First-principles data

Q: What does r2SCAN+rVV10 give for a (10$\bar{1}$0) slab of trigonal NbTeI (P31m)?
A: The specific surface energy is 0.51 J m-2.

Task: estimate the r2SCAN result for the (211) surface of ScRh2In (P4/mmm).
Answer: specific surface energy 1.85 J m-2

Q: What does r2SCAN give for rhombohedral Mg$_{2}$Li$_{2}$SiTe (R$\bar{3}$m)?
A: The ΔE$_{f}$ is -0.64 eV atom⁻¹.

Q: What does r2SCAN give for orthorhombic AuCu$_{4}$Ca (Cmmm)?
A: The ρ$_{calc}$ is 8.63 g/cm³, the cohesive energy is 3.75 eV atom⁻¹ and the density of states at the Fermi level is 0.382 per eV per atom.

Task: estimate the r2SCAN+U result for tetragonal CrSrO$_{2}$ (P4/mmm).
Answer: computed E$_{g}$^dir 1.62 eV and computed SOC-corrected band gap 1.05 eV

Task: estimate the derived from displacements and Berry phases for the dielectric response (r2SCAN) result for orthorhombic Gd$_{2}$O$_{3}$ (Pnma).
Answer: average frequency ω$_{avg}$ of the polar lattice vibrations 201 1/cm

Task: estimate the r2SCAN with the gap of HSE06, with independent particles result for Li14Mg4Cd2ZnSi7Te28 (I-4) (gap: HSE06, wavelength: 248, period: 100, width: 30, height: 180).
Answer: real part of the film's complex refractive index at 248 nm 2.78 and film extinction coefficient at 248 nm 1.60

Task: estimate the PBEsol result for orthorhombic Be$_{5}$W$_{2}$B$_{4}$ (Fmmm).
Answer: cell volume per atom 8.5 Å³/atom

Q: What does the bands' velocities (r2SCAN, with PBEsol's spin-orbit correction) give for WMo (Cmmm)?
A: The ω$_{p}$ (r2SCAN + SOC correction, if any) is 7.58 eV.

Q: What does r2SCAN give for tetragonal Al$_{3}$Be$_{2}$BS$_{8}$ (P$\bar{4}$)?
A: The cell volume per atom is 17.7 Å³/atom.

Q: What does r2SCAN give for tetragonal GaNi$_{8}$Co$_{7}$ (I4/mmm)?
A: The computed VBM–CBM gap is 0.00 eV.

Task: estimate the r2SCAN, from the optical spectrum result for orthorhombic Bi$_{3}$CaO$_{7}$ (Pnma).
Answer: free-carrier plasma energy 1.52 eV

Q: What does Meep, on r2SCAN with the gap of HSE06 give for orthorhombic SnBi$_{2}$S$_{4}$ (Pnma)?
A: The WGP extinction ratio at 365 nm is 48.1 dB and the WGP transmittance at 365 nm is 56 %.

Q: What does HSE06 give for half-Heusler MgLiP (F$\bar{4}$3m)?
A: The computed E$_{g}$^dir is 3.29 eV.

Q: What does r2SCAN give for tetragonal Ga$_{2}$In$_{2}$Tl$_{2}$Te$_{9}$ (P$\bar{4}$)?
A: The cell volume per atom is 34.0 Å³/atom.

Task: estimate the Boltzmann equation in r2SCAN+U result for tetragonal BeCuO$_{2}$ (P4$_{2}$/mmc) (temperature: 300, grain: 20).
Answer: r2SCAN+U BTE mode-averaged phonon linewidth normalized by frequency at 300 K 0.47 % and relative contribution of phonon coherences to the lattice thermal conductivity at 300 K (BTE, r2SCAN+U) 0.44 %